Relaxed structures from a DFT study of Mg on In's site next to Mo on In's site in In2O3 (Ia-3)

They can include metastable forms and reference structures, such as a clean host or a free molecule. Learned potentials proposed many of the starting structures, and made any amorphous part.

A periodic cell (In62MgMoO96, charge +1, net moment 1 μB), relaxed in r2SCAN:
160
Lattice="-10.1569 0 10.1569 -10.1569 0 -10.1569 0 -10.1569 -10.1569" pbc="T T T"
In -10.516 -10.102 -17.76
O -8.952 -9.035 -16.809
O -11.758 -8.932 -16.4
In -10.182 -7.617 -15.596
In -7.622 -9.813 -15.237
O -13.671 -8.954 -14.103
O -9.047 -8.589 -14.044
O -11.273 -6.655 -14.029
O -6.274 -9.033 -13.663
In -14.895 -10.155 -12.697
In -4.736 -10.135 -12.707
In -12.698 -7.611 -12.687
In -7.631 -7.61 -12.708
In -10.502 -5.082 -12.703
O -11.347 -9.038 -11.723
O -8.962 -6.194 -11.722
O -6.19 -6.647 -11.372
O -11.279 -3.486 -11.351
O -8.569 -8.958 -11.262
O -14.117 -8.588 -11.347
O -3.913 -8.593 -11.313
O -11.726 -6.258 -11.264
In -10.157 -7.617 -10.498
In -12.698 -9.817 -10.157
In -7.616 -5.423 -10.159
In -12.693 -4.716 -10.155
Mo -2.546 -9.834 -10.117
In -15.237 -7.617 -9.814
In -5.057 -7.559 -9.837
In -10.13 -2.552 -9.819
O -11.786 -1.085 -9.122
O -16.822 -8.957 -9.049
O -6.541 -8.959 -9.045
O -11.276 -8.586 -8.958
O -1.21 -8.606 -9.004
O -9.032 -6.656 -8.955
O -3.478 -6.367 -9.007
O -13.665 -6.255 -9.04
O -8.583 -3.888 -9.037
O -14.107 -3.479 -8.958
O -3.751 -9.33 -8.836
O -14.045 -9.036 -8.584
O -16.429 -6.193 -8.589
O -6.271 -6.194 -8.593
O -11.346 -3.901 -8.584
O -9.012 -1.122 -8.589
In -17.764 -7.608 -7.602
In -12.697 -7.614 -7.623
In -7.599 -7.617 -7.617
Mg -2.446 -7.53 -7.584
In -14.894 -5.075 -7.615
In -9.808 -5.076 -7.615
In -4.703 -5.132 -7.588
In -12.706 -2.535 -7.598
In -7.615 -2.544 -7.61
O -11.353 -6.182 -6.651
O -1.189 -6.199 -6.661
O -14.044 -1.089 -6.667
O -8.946 -9.041 -6.648
O -16.431 -3.959 -6.649
O -6.267 -3.977 -6.647
O -16.344 -8.592 -6.274
O -6.173 -8.609 -6.294
O -3.923 -6.7 -6.293
O -14.116 -6.644 -6.276
O -9.043 -3.507 -6.276
O -11.282 -1.559 -6.312
O -11.725 -8.954 -6.196
O -18.734 -6.278 -6.186
O -8.584 -6.282 -6.192
O -13.67 -3.873 -6.193
O -3.501 -3.886 -6.182
O -6.649 -1.201 -6.192
In -10.157 -7.619 -5.427
In -15.238 -2.536 -5.416
In -5.072 -2.55 -5.421
In -7.621 -9.816 -5.071
In -2.527 -5.454 -5.104
In -12.696 -5.421 -5.082
In -17.778 -4.735 -5.078
In -7.611 -4.736 -5.08
In -12.688 -0.301 -5.09
In -5.06 -7.608 -4.75
In -15.243 -7.606 -4.741
In -10.16 -2.535 -4.744
O -16.804 -6.272 -3.963
O -6.651 -6.282 -3.964
O -11.722 -3.888 -3.969
O -1.568 -3.883 -3.966
O -8.582 -1.199 -3.96
O -13.653 -8.949 -3.945
O -9.079 -8.603 -3.859
O -11.281 -6.673 -3.868
O -16.35 -3.505 -3.881
O -6.188 -3.505 -3.875
O -14.109 -1.561 -3.895
O -3.957 -1.559 -3.852
O -6.29 -9.035 -3.512
O -14.045 -6.186 -3.513
O -3.877 -6.178 -3.495
O -19.115 -3.961 -3.502
O -8.957 -3.967 -3.512
O -11.351 -1.118 -3.524
In -2.528 -2.542 -2.557
In -12.727 -7.593 -2.538
In -7.635 -7.617 -2.541
In -15.584 -5.067 -2.543
In -10.496 -5.082 -2.542
In -5.423 -5.079 -2.54
In -17.764 -2.54 -2.541
In -12.697 -2.546 -2.541
In -7.615 -2.543 -2.543
In -9.812 0.001 -2.541
O -8.973 -6.205 -1.554
O -14.032 -3.979 -1.561
O -3.889 -3.899 -1.563
O -16.439 -1.105 -1.562
O -6.225 -1.126 -1.556
O -11.523 -9.242 -1.388
O -6.208 -6.656 -1.198
O -11.279 -3.54 -1.196
O -19.191 -1.577 -1.195
O -9.025 -1.571 -1.198
O -8.686 -8.964 -1.109
O -11.722 -6.329 -1.121
O -16.805 -3.878 -1.112
O -6.651 -3.889 -1.114
O -13.668 -1.206 -1.117
O -3.42 -1.073 -1.052
In -10.17 -7.6 -0.284
In -5.099 -2.551 -0.331
In -15.232 -2.547 -0.332
In -7.623 -5.426 0.007
In -12.709 -4.781 0.022
In -17.789 -0.34 0.007
In -7.607 -0.338 0
In -10.163 -2.547 0.336
O -8.598 -3.888 1.118
O -11.729 -1.202 1.118
O -9.042 -6.655 1.22
O -14.128 -3.546 1.207
O -16.367 -1.57 1.199
O -6.212 -1.583 1.199
O -11.362 -3.968 1.561
O -8.955 -1.106 1.564
In -12.7 -2.553 2.539
In -7.637 -2.551 2.543
In -15.582 -0.003 2.539
In -10.5 -0.001 2.537
In -5.453 -0.041 2.547
In -9.828 -5.081 2.557
O -14.04 -1.12 3.518
O -9.045 -3.509 3.885
O -11.275 -1.568 3.887
O -6.662 -1.211 3.97
In -12.696 -0.338 5.07
In -10.157 -2.545 5.42
O -8.591 -1.203 6.198
O -11.358 -1.096 6.658
In -9.815 -0.032 7.627
